[vdW-DF] V4W5 [I4/mmm], (110) surface, 13.0 Å film: work function = 4.46 eV
[DFT-PBEsol] ScPd4As2 [P42/mnm], (001) surface, 8.0 Å film: work function = 4.77 eV
[DFT-HSE06] Sr2Ga3(100) surface [No. 43], 13.0 Å thick film: work function = 2.52 eV
[DFT-PBEsol] SrZn2Al5(010) surface [No. 71], 11.0 Å thick film: work function = 4.14 eV
[DFT-HSE06] ScHf2Zr4(11-20) surface [No. 166], 7.9 Å thick film: work function = 3.15 eV
[HISS] SrYPt2P2(11-20) surface [No. 164], 8.2 Å thick film: work function = 4.17 eV
[DFT-r2SCAN] Sc2AsTe(11-20) surface [No. 194], 3.9 Å thick film: work function = 4.14 eV
[rev-vdW-DF2] Ni2Si [Pmmn], (010) surface, 7.5 Å film: work function = 5.19 eV [experimental value: Ni2Si (Pnma): work function 4.94 eV]
[r²SCAN+rVV10] CaMg4Pd2(001) surface [No. 136], 6.6 Å thick film: work function = 3.72 eV
[DFT-PBEsol] Ti3TaGa2C2 [P3m1], (11-20) surface, 4.6 Å film: work function = 3.76 eV
[r²SCAN+rVV10] YNi4Sb2(100) surface [No. 136], 3.7 Å thick film: work function = 4.49 eV
[DFT-r2SCAN] ZnIn2GeN4(100) surface [No. 121], 11.9 Å thick film: work function = 5.79 eV
[DFT-PBEsol] MgOsO4, (010)-oriented film, t_film ≈ 13 Å, surface ∥ parent {110}_tet: work function = 5.70 eV
[r²SCAN+rVV10] AgCuAl4(11-20) surface [No. 156], 4.2 Å thick film (remark: doubtful: the cells may differ in a second way, such as a distortion that only some of them made, so their differences needn't come from the stated change): work function = 4.31 eV
[optB86b-vdW] MgPt2In, (100)-oriented film, t_film ≈ 8 Å, surface ∥ parent {110}_tet: work function = 4.35 eV
[DFT-HSE06] AlB2-type ZrB2(10-11) surface [No. 191], 10.8 Å thick film: work function = 4.13 eV [experimental value: ZrB2 (P6/mmm): work function 3.7 eV (probably effective work function, thermionic emission)]
[DFT-r2SCAN] MgY3N, (10-10) film, about 8 Å thick ({211} on the underlying cubic axes), with Sc for the outermost Y: work function = 3.09 eV
[DFT (LDA)] ordered BaSn0.5Ge0.5(010) surface [No. 38], 7.7 Å thick film: work function = 2.23 eV
[DFT-HSE06] Ag2CuIn4(100) surface [No. 12], 11.9 Å thick film (remark: doubtful): work function = 3.83 eV
[optB88-vdW] ordered Zr0.2Ti0.8(001) surface [No. 87], 8.3 Å thick film: work function = 3.36 eV
[DFT-HSE06] In2Si2P3Br3, Cd on the In site in a sheet, Cd doping level: 25% (remark: doubtful: the k-mesh, or the interpolation on it, may be too coarse): work function = 6.02 eV
[DFT-HSE06] Sr2Ni2Sn2N(010) surface [No. 12], 4.2 Å thick film: work function = 2.82 eV
[DFT-HSE06] Ti2NbGe6(001) surface [No. 21], 6.7 Å thick film: work function = 4.31 eV
[DFT-r2SCAN] AuSn4Sb [C2/c], (001) surface, 8.8 Å film: work function = 4.19 eV
[DFT-r2SCAN] Mg2AuSn [P4/mmm], (110) surface, 9.2 Å film: work function = 3.73 eV
[DFT-r2SCAN] Ti3Zn2O(001) surface [No. 213], 6.7 Å thick film: work function = 3.72 eV
[HLE17] Mg2Au3Ag4 [C2/m], (001) surface, 8.1 Å film: work function = 5.08 eV
[SG4] Ti6Ga2O(111) surface [No. 225], 13.9 Å thick film: work function = 4.19 eV
[DFT-PBEsol] Al3BP3As(010) surface [No. 25], 9.3 Å thick film: work function = 4.98 eV
[r²SCAN+rVV10] AgCrTe2(11-20) surface [No. 166], 3.9 Å thick film: work function = 5.24 eV
[r²SCAN+SOC] ZrNiGa(10-10) surface [No. 189], 11.8 Å thick film: work function = 3.82 eV
[BLYP] ZrTaC2(010) surface [No. 59], 6.8 Å thick film: work function = 3.10 eV